Ru/o-Hf$_{0.5}$Zr$_{0.5}$O$_2$/Ru stack in short circuit ((111)-oriented Pca2_1 film, (0001)-oriented metal), 6 cation planes thick, ordered alloy, hcp Ru strained to fit the film, abrupt single-domain model, polarization counted from cubic fluorite, with La in place of all the outermost cations and 1/2 O removed for each outermost cation at its top interface, at the bottom electrode; r2SCAN+rVV10 (remark: this method missed its lab check; includes any change in the interface's bonding); switching-induced shift of the electron injection barrier (P away from minus toward the electrode) -0.22 eV; n-type SBH difference between polarization states (away from minus toward the electrode, scaled to large film thickness) -0.22 eV; effective charge-screening length l$_{eff}$ -0.030 angstrom
CHF3 adsorbed on hydroxylated monoclinic ZrO2(-111), with 4.5 bridging OH per nm², coverage 0.75 per nm², intact; r2SCAN+rVV10; substrate deformation energy E$_{def}$,sub 0.03 eV; adsorbate deformation energy 0.03 eV; adsorbate-slab interaction energy, excluding deformation energies -0.68 eV; adsorption energy contribution from nonlocal vdW correlation -0.22 eV; ΔZPE_ads 0.02 eV; highest-frequency harmonic mode of the adsorbate 3166 cm⁻¹
Er-doped m-ZrO$_2$ (P21/c), 6.25 cat% Er, with 1.56% compensating O vacancies, on a (001) polar-phase template at 0% epitaxial strain, in its own energetically favored orientation, one Zr$_{30}$Er$_2$O$_{63}$ quasirandom configuration; r2SCAN+rVV10; density 6.020 g cm⁻³; effective polar phonon wavenumber 348 cm⁻¹
hydroxylated (0001) surface of α-Al$_2$O$_3$ with a bridging OH density of 15.3 nm⁻², etch step *Al + *OH + HF(g) + NH3(g) → *Al-F + H2O(g) + NH3(g) (HF turning OH into H2O, with NH3 as the proton's relay), 1.37 nm² supercell; HSE06-D3(BJ)//r2SCAN+rVV10 (remark: not checked against measurements; a lower path may exist; a surface atom is also pulled from its site); intrinsic barrier from the adsorbed state 1.75 eV; E$_{TS}$ − E$_{separated}$ reactants 0.49 eV; E$_a$,rev (from an intermediate) 0.42 eV
As substituting for Si at the coincidence interface of Si-terminated CoSi2(111) with Ru(0001), substituting on the most open Si site, one solute atom per 0.86 nm², matched at 7:13 surface cells, rotated by 5.2°, Ru strained by 2% and 2%; r²SCAN (remark: not checked against measurements; an idealized interface, with no sites tried inside the Ru); bulk-to-segregation-site energy difference for the solute, substitutional in bulk CoSi$_2$ as reference (negative = exothermic segregation) -0.01 eV
otherwise H-passivated 4H-SiC(000$\bar{1}$) surface with bilayer-high steps, reaction SiHCl3(g) → SiHCl2* + Cl* (dissociative adsorption) at two neighbouring atoms of a step's edge (bare Si and bare Si), 2.62 nm² supercell; rev-vdW-DF2//r2SCAN+rVV10 (remark: not checked against measurements; a structure isn't fully relaxed; its electronic state is in doubt); pre-reaction adsorption energy, negative when bound -0.40 eV; reaction energy relative to the separated reactants -3.13 eV
alpha-quartz SiO$_2$ (space group P3$_2$21), (O$_\text{i}$ + C$_\text{Si}$) complex, most favourable atomic arrangement for each defect charge; DD-r2SCAN (remark: the supercell may bias an open shell's anisotropy; not checked against measurements); lowest eigenvalue of the elastic dipole tensor in charge state +1, with the Fermi level at the VBM (positive for lattice expansion) -9.3 eV; intermediate principal value of the elastic dipole tensor (positive = expansive) for charge state +1, Fermi level at the VBM -4.0 eV; maximum eigenvalue of the elastic dipole tensor P$_{ij}$ for q = +1 and E$_F$ = E$_{VBM}$ (positive = expansive) 8.2 eV
ZnEt2 adsorbed on a free monolayer of MoS2, with one top S in 16 missing, coverage 0.72 × 10¹⁴ cm⁻², molecular state; r2SCAN+rVV10 (remark: not checked against measurements); adsorbate binding energy E$_b$ (more negative = stronger binding) -0.61 eV
bare a-InGaZnO$_4$ surface, Si atom (in Cl5Si2; bonded to 2 Cl and Si, and to O of the surface) of reacted Si2Cl6 (split into Cl5Si2 (on O and Zn) and Cl (on Ga)), areal coverage of 0.86 per square nanometer; PBEsol ΔSCF on r2SCAN+rVV10 geometries (remark: not checked against measurements; one small patch, and a learned potential made the glass; other products may be lower); Si 2p3/2 binding energy minus that of Si bonded to 3 Cl and Si in gaseous Si$_2$Cl$_6$ -1.00 eV
gaseous Sn(NEtMe)4⁺, doublet, cation of: tetrakis(ethylmethylamido)tin; ωB97X-D3(BJ); shortest centre–ligand Sn–N bond distance 1.986 angstrom; center-to-ligand d$_{max}$(Sn–N) 2.196 angstrom; smallest N–Sn–N valence angle 96 degrees; maximum N-Sn-N angle 121 degrees
reaction Mg(O$_2$CH)$_2$(g) + e⁻ → Mg(O$_2$CH)⁺(g) + O$_2$CH⁻(g) + e⁻; r2SCAN-D4//ωB97X-D3(BJ) (remark: not checked against measurements); 0 K thermochemical limit for the reaction 9.11 eV
B-Ta$_2$O$_5$, W$_\text{i}$ center; r2SCAN with HSE06 band edges (remark: a lower state may be missing; spin-orbit coupling matters here, and is left out; less sure for a partly filled d or f shell; an unsure finite-size correction; the host's gap is unsure); (6+/5+) thermodynamic transition level above the valence band edge 2.59 eV; (6+/5+) thermodynamic transition level below the conduction band edge 2.15 eV; (5+/4+) thermodynamic transition level above the valence band edge 2.86 eV; (5+/4+) thermodynamic transition level below the conduction band edge 1.88 eV; (4+/2+) thermodynamic transition level above the valence band edge 3.12 eV; (4+/2+) thermodynamic transition level below the conduction band edge 1.62 eV
reaction SiH3Cl* → SiH2Cl* + H* on Si-terminated ZrSi2(021) (axes c < a < b); optB88-vdW//rev-vdW-DF2 (remark: not checked against measurements); reaction energy with each species adsorbed separately -1.15 eV
gaseous Mg(EtCp)2, name: bis(ethylcyclopentadienyl)magnesium; B2GP-PLYP-D3(BJ)//ωB97X-D3(BJ) (remark: not checked against measurements; the ion is at best metastable); EA_ad -0.29 eV; vertical detachment energy (VDE) of the anion 0.88 eV
bare Ta(110), surface Ta atom (bonded to 10 Ta, and to Cl of the adsorbate; level with the adsorbate-free surface's top heavy atom; one of 6 alike) beside reacted AlCl3 (split into Al (on Ta) and 3 × Cl (on Ta)), coverage 0.81 per nm²; RPBE ΔSCF on r2SCAN+rVV10 geometries (remark: its lab check passed, but had no case like this; other products may be lower); BE(Ta 4f7/2) relative to the Fermi edge with single-line experimental calibration 22.00 eV; ΔBE(Ta 4f7/2) vs. the substrate peak 0.43 eV
amorphous In-Ga-O with In:Ga = 1:1, metal with a share of the trapped electrons at interstitial H (charge -1; with two electrons trapped on metals); LAK on r2SCAN geometries (remark: such values missed their lab check, which had only other elements; a learned potential made the glass; some sites may ionize in a larger cell; some sites aren't minima in HSE06; most sites include a lasting rearrangement of the glass; most sites are probably less stable than at charge +1); unsigned ¹¹⁵In QCC (C_Q), avg. of the 8 sites with In–O CN of 5 263 MHz
WRh$_3$ (space group P6$_3$/mmc); r2SCAN + spin-orbit coupling (remark: not checked against measurements); ħ²ω_p² (Drude, E ∥ a) 18.0 eV²; cc component of the squared intraband plasma frequency, (ħω_p,cc)² 21.9 eV²
vacancy-compensated Ba-doped HfO$_2$ in the antipolar Pbca structure, 3.12% Ba on cation sites, 1.56% V_O on O sites, on a (111) polar-phase template at -2% epitaxial strain, in its own energetically favored orientation, one Hf$_{31}$BaO$_{63}$ quasirandom configuration; HSE06 on r2SCAN+rVV10 geometries (remark: not checked against measurements); offset of the highest occupied level from that of the polar Pca2_1 film, aligned at the anions -0.08 eV; conduction band edge relative to that of the polar Pca21 film, with levels aligned at the anions 0.19 eV
Si0.5Ge0.5(100)-(2×1), with one Cl on each dimer atom, reaction BCl3 → BCl2* + Cl* (with further changes of bonds, opening one of the surface's Si-Ge bonds), 1.22 nm² cell; r2SCAN+rVV10 (remark: one random arrangement of the alloy; other bonds change too); d_B-Ge (new bond, product state) 2.23 angstrom; d_Cl-Si (new bond, product state) 2.12 angstrom
beta-Ga$_2$O$_3$, C$_\text{O}$ center, O site in a shell of 4 Ga, mean radius 2.01 Å, charge states -1 and -2 with net moments of 1 μB and 0 μB respectively, the -1 state being metastable; HSE06 (remark: the host also self-traps holes; such values missed their lab check); PL band width W(0 K) for hole capture by the -2 state 0.51 eV
BuSH adsorbed on bare anatase TiO2(101), coverage 0.86 × 10¹⁴ cm⁻², molecular state; r2SCAN+rVV10; substrate deformation energy E$_{def}$,sub 0.16 eV; adsorbate deformation energy 0.08 eV; adsorbate-slab interaction energy, excluding deformation energies -1.41 eV; adsorption energy contribution from nonlocal vdW correlation -0.42 eV
the gas-phase reaction Si(NEtMe)4 → Si(NEtMe)3 + NEtMe; PBE0-D3(BJ) (remark: not checked against measurements); enthalpy of bond dissociation at 298 K 390.4 kJ/mol; ΔrS(298 K, 1 bar) 218 J/(mol K)
aqueous reaction H15FSi10 (SMILES F[SiH]1[SiH]2[SiH2][SiH]3[SiH2][SiH]([SiH2]2)[SiH2][SiH]1[SiH2]3) + H2O2 → H15FOSi10 (SMILES F[SiH]1O[SiH]2[SiH2][SiH]3[SiH2][SiH]([SiH2]2)[SiH2][SiH]1[SiH2]3) + H2O, in pure water, 1 M undissociated molecules, continuum solvation only; DLPNO-CCSD(T)/CBS//B3LYP-D4 plus ωB97M-V/SMD solvation (remark: checked against only a few measurements); Gibbs free energy change for the reaction at 25 °C -506.0 kJ/mol
p(2×2)-O/Ir(111) (0.25 ML, fcc hollow), C atom (in CH3Ga; bonded to 3 H and Ga) of reacted GaMe3 (split into CH3Ga (on Ir) and 2 × CH3 (on Ir)), areal coverage of 0.98 per square nanometer; PBEsol ΔSCF on r2SCAN+rVV10 geometries (remark: its lab check passed, but had no case like this; other products may be lower); BE(C 1s) relative to the Fermi edge with single-line experimental calibration 283.79 eV